{"compound": "PH₃ on Si₀.₅Ge₀.₅(100) whose Si–Ge dimers carry OH on Si and H on Ge, alternating sides along the row", "system": "intact molecule, surface coverage 0.82 nm^-2", "method": "r2SCAN+rVV10", "remark": "not checked against measurements; one random arrangement of the alloy", "E_slab+ads − E_slab − E_ads,free [eV]": -0.33}
{"compound": "OH adsorbed on hydroxylated bixbyite Y2O3(111), with 3.1 bridging OH per nm²", "system": "intact molecule, surface coverage 0.52 nm^-2", "method": "rev-vdW-DF2//r2SCAN+rVV10", "remark": "not checked against measurements; the gap nearly closes, so it's sensitive to the cell and method", "E_slab+ads − E_slab − E_ads,free [eV]": -2.15}
{"compound": "C₂H₄ on Co/Si-terminated CoSi(100) with 15.4 preadsorbed Si atoms per nm²", "system": "1.17 nm² surface supercell", "method": "rev-vdW-DF2", "remark": "this method missed its lab check on clean surfaces; the surface itself rearranges", "chemisorption or physisorption energy (negative if bound) [eV]": -1.79, "adsorption energy penalty vs. the clean surface (positive = weaker binding) [eV]": -0.47}
{"compound": "BCl₃(ads) on Mo(111)", "method": "optB88-vdW//rev-vdW-DF2", "remark": "the same calculation in rev-vdW-DF2 missed its lab check", "chemisorption or physisorption energy (negative if bound) [eV]": -2.62, "ΔE_form with HCl, BH₃ and H₂ gases as the energy reference [eV]": -5.04}
{"compound": "AlCl3 adsorbed on Ge(100)-(2×1), with one Cl on each dimer atom", "system": "coverage 0.78 per nm², intact", "method": "ωB97M-V//r2SCAN+rVV10", "remark": "not checked against measurements; counts from the monomer, though the vapour can be largely dimers", "E_slab+ads − E_slab − E_ads,free [eV]": -1.05}
{"compound": "Hf(NMe2)4 adsorbed on hydroxylated bixbyite In2O3(111), with 3.4 bridging OH per nm²", "system": "intact molecule, surface coverage 0.56 nm^-2", "method": "RPBE-D3//r2SCAN+rVV10", "remark": "not checked against measurements; at best metastable, as a reacted form is lower in r2SCAN+rVV10; a bond of the surface opens", "E_slab+ads − E_slab − E_ads,free [eV]": -1.48}
{"compound": "trimethyl(pyrrolidino)silane adsorbed on amorphous HfO2 with 6.7 OH per nm²", "system": "intact molecule, surface coverage 0.84 nm^-2", "method": "rev-vdW-DF2//r2SCAN+rVV10", "remark": "not checked against measurements; one small patch, and a learned potential made the glass", "E_slab+ads − E_slab − E_ads,free [eV]": -0.97}
{"compound": "atomic O adsorbed on a-SiO₂ with 4.1 OH nm⁻²", "system": "at an adsorbate coverage of 0.69 per square nanometre", "method": "RPA@PBEsol//r2SCAN+rVV10", "remark": "not checked against measurements; distant slab atoms move, so it may depend on the cell's size; one small patch, and a learned potential made the glass; the surface is metastable, as it has a lower form; a bond of the surface opens", "E_slab+ads − E_slab − E_ads,free [eV]": -1.50}
{"compound": "adsorbed AlF₃ on hydroxylated alpha-Al₂O₃(0001), 15.3 bridging OH/nm²", "system": "intact molecule, surface coverage 0.73 nm^-2", "method": "RPBE-D3//r2SCAN+rVV10", "remark": "not checked against measurements; counts from the monomer, though the vapour can be largely dimers", "E_slab+ads − E_slab − E_ads,free [eV]": -2.48}
{"compound": "O(ads) on bare Ta(110), atomic adsorption", "system": "at an adsorbate coverage of 0.81 per square nanometre", "method": "r2SCAN+rVV10", "remark": "this method missed its lab check", "E_slab+ads − E_slab − E_ads,free [eV]": -8.25, "ΔE_ads relative to ½ O₂(g) [eV]": -5.42}
{"compound": "CH₂CO(ads) on Ir(211)", "method": "optB88-vdW//rev-vdW-DF2", "remark": "the same calculation in rev-vdW-DF2 missed its lab check", "chemisorption or physisorption energy (negative if bound) [eV]": -2.17, "ΔE_form with CH₄, H₂O and H₂ gases as the energy reference [eV]": 1.61}
{"compound": "hexafluorobutadiene adsorbed on bare amorphous InGaZnO4", "system": "intact molecule, surface coverage 0.86 nm^-2", "method": "rev-vdW-DF2//r2SCAN+rVV10", "remark": "not checked against measurements; one small patch, and a learned potential made the glass; a bond of the surface opens", "E_slab+ads − E_slab − E_ads,free [eV]": -2.63}